Calculated properties

## BN in F-43m, uniaxial [110] strain of +3%, laterally clamped
DFT (PBE) results
strain-induced change in total energy: 13.86 meV per atom
stress along the uniaxial loading direction (positive for tension): 24.87 GPa

## SeZn, (001)-plane biaxial strain: +1.5%
Stillinger-Weber (force field) results
strain-induced change in total energy: 2.996 meV per atom
mean in-plane stress σ_∥ (positive = tensile): 1.426 GPa

## AsB2N in P-4m2, -1.5% axial strain in the [110] direction
DFT (PBEsol) results
strain-induced change in total energy: 2.184 meV per atom
stress along the uniaxial loading direction (positive for tension): -4.920 GPa

## CsCl-type AgLi in Pm-3m, (110)-plane biaxial strain: +1%
PET-OMat-S (machine-learned potential) results
strain-induced change in total energy: 0.716 meV per atom
mean in-plane stress σ_∥ (positive = tensile): 0.702 GPa

## marcasite FeS2 in Pnnm, +1.5% uniaxial strain along [001]
DFT (PBEsol) results
strain-induced change in total energy: 2.487 meV per atom
stress along the uniaxial loading direction (positive for tension): 4.210 GPa

## Pb2SnS2Se in I4/mmm, +1.5% biaxial strain in the (001) plane, other dimensions held
PET-OMat-S (machine-learned potential) results
strain-induced change in total energy: 4.796 meV per atom
mean in-plane stress σ_∥ (positive = tensile): 1.804 GPa

## hexagonal diamond Si, biaxially strained by +3% in the (0001) plane, cell otherwise fixed
DFT (PBE) results
strain-induced change in total energy: 24.63 meV per atom
mean in-plane stress σ_∥ (positive = tensile): 6.032 GPa

## ZnO in F-43m, +1.5% biaxial strain in the (001) plane, other dimensions held
RPBE results
strain-induced change in total energy: 4.228 meV per atom
mean in-plane stress σ_∥ (positive = tensile): 3.486 GPa

## D022 Al3Ta in I4/mmm, biaxially strained by -3.6% in the (110) plane, cell otherwise fixed
EAM (force field) results
strain-induced change in total energy: 38.26 meV per atom
mean in-plane stress σ_∥ (positive = tensile): -10.93 GPa

## wurtzite BP, (11-20)-plane biaxial strain: +2.4%
MACE-MPA-0+D3(BJ) (machine-learned potential) results
strain-induced change in total energy: 13.96 meV per atom
mean in-plane stress σ_∥ (positive = tensile): 7.895 GPa

## L12 Ag3Mg, biaxially strained by -2.4% in the (001) plane, cell otherwise fixed
r2SCAN meta-GGA results
remark: doubtful
strain-induced change in total energy: 12.50 meV per atom

## Pd, +1.2% axial strain in the [001] direction
GFN1-xTB (tight binding) results
strain-induced change in total energy: -0.060 meV per atom
stress along the uniaxial loading direction (positive for tension): 0.106 GPa

## Ir, [001]–[110] shear strain: +6.75%
GFN1-xTB (tight binding) results
strain-induced change in total energy: 28.75 meV per atom
shear stress component: 8.012 GPa

## GaN2Y in P3m1, (0001)-plane biaxial strain: -1%
SevenNet-l3i5 (machine-learned potential) results
strain-induced change in total energy: 1.380 meV per atom
mean in-plane stress σ_∥ (positive = tensile): -1.484 GPa

## Si3Sn in P-4m2, -0.8% axial strain in the [100] direction
PW91 results
strain-induced change in total energy: 0.591 meV per atom
stress along the uniaxial loading direction (positive for tension): -0.992 GPa

## fluorite-type LaH2 in Fm-3m, +1% biaxial strain in the (001) plane
SevenNet-0 (machine-learned potential) results
strain-induced change in total energy: 0.596 meV per atom
mean in-plane stress σ_∥ (positive = tensile): 0.643 GPa

## AuGeSc in P6_3mc, (0001)-plane biaxial strain: -4.5%
DFT (PBE) results
strain-induced change in total energy: 64.70 meV per atom
mean in-plane stress σ_∥ (positive = tensile): -12.47 GPa

## AlB2N2P in P3m1, -3% biaxial strain in the (0001) plane, other dimensions held
DFT-LDA results
strain-induced change in total energy: 28.18 meV per atom
mean in-plane stress σ_∥ (positive = tensile): -16.91 GPa

## SeTeZn2 in P-4m2, (001)-plane biaxial strain: -3.6%
Stillinger-Weber (force field) results
strain-induced change in total energy: 26.19 meV per atom
mean in-plane stress σ_∥ (positive = tensile): -4.744 GPa

## GeSi2Sn in P-4m2, (001)-plane biaxial strain: +2%
GFN1-xTB (tight binding) results
strain-induced change in total energy: 5.466 meV per atom
mean in-plane stress σ_∥ (positive = tensile): 1.722 GPa

## blue gold (AuIn2), biaxially strained by -3% in the (001) plane, cell otherwise fixed
r2SCAN meta-GGA results
remark: doubtful
strain-induced change in total energy: 22.19 meV per atom

## B2 AlRh in Pm-3m, -1.5% axial strain in the [111] direction
PET-OMAD-S (machine-learned potential) results
strain-induced change in total energy: 2.756 meV per atom
stress along the uniaxial loading direction (positive for tension): -4.582 GPa

## CCaN2 in R-3m, +4.5% axial strain in the [0001] direction
DFT (PBEsol) results
strain-induced change in total energy: 15.52 meV per atom
stress along the uniaxial loading direction (positive for tension): 8.152 GPa

## rutile-type O2Ru, uniaxial [110] strain of +1%, laterally clamped
PET-OMat-S (machine-learned potential) results
strain-induced change in total energy: 1.478 meV per atom
stress along the uniaxial loading direction (positive for tension): 4.460 GPa

## Hf2Ge in I4/mcm, +1.5% biaxial strain in the (001) plane
r2SCAN meta-GGA results
remark: doubtful
strain-induced change in total energy: 7.914 meV per atom

## AsLi3 in P6_3/mmc, uniaxial [0001] strain of +3%, laterally clamped
DFT (PBEsol) results
strain-induced change in total energy: 3.840 meV per atom
stress along the uniaxial loading direction (positive for tension): 2.466 GPa

## Al2AsSb in P-4m2, uniaxial [001] strain of +2.4%, laterally clamped
DFT-LDA results
strain-induced change in total energy: 4.326 meV per atom
stress along the uniaxial loading direction (positive for tension): 2.276 GPa

## 6H-CSi, uniaxial [0001] strain of +1.6%, laterally clamped
MEAM (force field) results
strain-induced change in total energy: 4.134 meV per atom
stress along the uniaxial loading direction (positive for tension): 7.881 GPa

## zinc-blende AlP in F-43m, [001]–[110] shear strain: +0.75%
GFN1-xTB (tight binding) results
strain-induced change in total energy: 0.183 meV per atom
shear stress component: 0.362 GPa

## CaMg2As2 in P-3m1, +1.5% biaxial strain in the (0001) plane
PET-MAD-S 1.6 (machine-learned potential) results
strain-induced change in total energy: 3.923 meV per atom
mean in-plane stress σ_∥ (positive = tensile): 1.742 GPa

## GaGeHSr in P3m1, biaxially strained by +1.5% in the (0001) plane, cell otherwise fixed
PET-OMAD-S+D3(BJ) (machine-learned potential) results
strain-induced change in total energy: 4.131 meV per atom
mean in-plane stress σ_∥ (positive = tensile): 2.411 GPa

## white tin (Sn), (001)-plane biaxial strain: +2.4%
PBE+D3(BJ) results
remark: doubtful
strain-induced change in total energy: 7.183 meV per atom